LDA gives the (100) surface of Cs2GeI4 (I4/mmm) (11.6 Å film) an IP of 4.82 eV.
WC gives a sheet of Sn2HfF8 (C2/m) (1 layer) an IP of 6.56 eV.
r2SCAN+D3(BJ) predicts that alpha-quartz GeO2(10-11) (P3_121, trigonal) (t_film = 10.3 Å) has an IP of 7.83 eV.
HISS gives half-Heusler NaCdAs(110) (t_film = 13.8 Å) an IP of 4.07 eV.
PBEsol predicts that Rb2YScS4(11-20) (P-3m1, trigonal) (t_film = 9.8 Å) has an IP of 4.22 eV.
r2SCAN+rVV10 gives scheelite-type CaMoO4(001) (t_film = 5.7 Å) an IP of 7.68 eV.
PBEsol+D3(BJ) predicts that Mg3BN3(0001) (P6_3/m, hexagonal) (t_film = 8.9 Å) has an IP of 4.86 eV.
r2SCAN+rVV10 gives NiGeO3(0001) (R-3, rhombohedral) (t_film = 4.5 Å) an IP of 5.67 eV.
r2SCAN gives a sheet of TiCrCl6 an IP of 5.77 eV.
r2SCAN+rVV10 gives MgFeF4(001) (C2/c, monoclinic) (t_film = 7.1 Å) an IP of 4.89 eV.
r2SCAN+rVV10 predicts that a sheet of Ga4Se3S (C2/m) (2 layers) has an IP of 5.88 eV.
HSE06 predicts that In2AlAsSb2(100) (I-4m2, tetragonal) (t_film = 8.8 Å) has an IP of 5.07 eV.
r2SCAN gives the (110) surface of Cs2KInCl6 (Fm-3m) (15.4 Å film) an IP of 6.86 eV.
TASK gives Na2AgCl3(100) (I4/mmm, tetragonal) (t_film = 7.8 Å) an IP of 5.32 eV.
LDA gives a sheet of ZrS2I2 (C2/m) (4 layers) an IP of 6.16 eV.
LDA predicts that Al4N2PAs(11-20) (P3m1, trigonal) (t_film = 5.3 Å) has an IP of 5.36 eV.